Simulation summary

SevenNet-0 (machine-learned potential) gives calcium selenate (space group Cmce, #64) a formation energy of -1.68 eV/atom. When CaSeO4 (phase not stated) is measured, the formation enthalpy is -265.25 kcal/mol, or -1.9171 eV/atom (298 K).
DFT (r2SCAN) predicts that a neutral Te vacancy (next to 2 In) in In2Ga2STe5 (space group Cm) (30-atom cell, from the pure elements) has a formation energy of 0.91 eV.
DFT (r2SCAN) gives the Sc_Sn defect in fluorite-type PtSn2 (1 out of 16) (remark: doubtful) a substitution energy of -2.17 eV.
r²SCAN+SOC predicts that PtAgCu3 (space group I4mm, #107) has an electronic density of states near the Fermi level (within about 0.4 eV) of 0.402 states/eV per atom.
hybrid DFT (HSE06) predicts that Sr4Se3 (space group C2/m, #12) has a theoretical energy gap of 0.00 eV.
DFT (r2SCAN) gives GeSiO4 (space group P21/c, #14) an average volume per atom of 8.5 A^3/atom.
PET-OMat-S (machine-learned potential) gives K5AuCl4(010) (space group C2/m, #12) (6.7 Å thick film) a surface energy σ of 0.23 J m-2.
r²SCAN+D3(BJ) gives Pt3SeS5 (space group Cm, #8) a formation energy of -0.51 eV/atom.
optPBE-vdW gives the In_Si defect in ZrNi2Si2 (space group I4/mmm, #139) (1 out of 10) an electronic density of states near the Fermi level (within about 0.4 eV) of 0.640 states/eV per atom.
DFT (PBEsol) gives Al substituting for Pt in LuPtAs (space group P63/mmc) (1 in 12) a substitution energy of 1.10 eV.
PET-MAD-S 1.6 (machine-learned potential) predicts that La6Cu3Zn10In2Ga9 (space group P2, #3) (near configuration) has a pairwise interaction energy ΔE_int (positive = repulsive) of 0.127 eV.
DFT (PBEsol) predicts that Ta5W4Cu(110) (space group P4/mmm, #123) (4.5 Å thick film) has an electronic density of states near the Fermi level (within about 0.2 eV) of 1.128 states/eV per atom.
r²SCAN+rVV10+SOC gives a two-dimensional (2D) nanosheet of HfTaSe2Te2 (space group P2/m, #10) (2 layers thick) a vacuum work function of 4.67 eV.
DFT (PBEsol) predicts that Ba2Ir3RhGa10 (space group Cm) (remark: doubtful: the cell and its end members may not have kept one structure) has a mixing energy relative to BaIr2Ga5 and BaRh2Ga5 in the Immm structure of -0.172 meV/atom.
mBEEF predicts that the Nb_Ta^{×} defect in Ta2Nb5 (space group C2/m, #12) (28-atom host supercell, Nb-rich regime) (remark: doubtful: it includes the strain energy of another functional's geometry) has a formation energy of 0.00 eV.
DFT (r2SCAN) gives Zr4PdAg(110) (space group P4/mmm, #123) (9.3 Å thick film) a vacuum work function of 3.65 eV.
hybrid DFT (HSE06) predicts that the Va_Ba^{×} defect (next to 5 Ag and 2 Cu) in Ba4Ag3Cu (space group Pmm2, #25) (32-atom host supercell) has an electronic density of states near the Fermi level (within about 0.4 eV) of 0.613 states/eV per atom.
DFT (PBEsol) predicts that ScHfSn(100) (space group P4/nmm, #129) (12.5 Å thick film) has an electronic density of states near the Fermi level (within about 0.2 eV) of 0.964 states/eV per atom.
hybrid DFT (HSE06) predicts that MgY2Sc(110) (space group P4/mmm, #123) (5.0 Å thick film) has an electronic density of states near the Fermi level (within about 0.2 eV) of 0.810 states/eV per atom.
r²SCAN+SOC predicts that the Ag_i^{×} defect in Pd6AgBi (space group P4/mmm, #123) (32-atom host supercell, chemical potentials taken from the elemental phases) (remark: doubtful: it includes the strain energy of another functional's geometry) has a formation energy of 3.66 eV.
AM05 gives the Be_Al defect in L12 Pt3Al (1 out of 8) (remark: doubtful: it includes the strain energy of another functional's geometry) a substitution energy of 1.80 eV.
DFT (PBEsol) gives β-cristobalite silicon dioxide (space group Fd-3m, #227) (remark: doubtful) a hole effective mass m_h* harmonically averaged over directions of 1.543 m_e.
hybrid DFT (HSE06) predicts that the (100) surface of SrTe3 (space group P-421m) (11.6 Å film) has a theoretical energy gap of 1.51 eV.
optB88-vdW predicts that the Ti_W defect (site 3 of 5) in W5GeSi9 (space group I4mm, #107) (10% Ti-doped) has an electronic density of states near the Fermi level (within about 0.4 eV) of 0.205 states/eV per atom.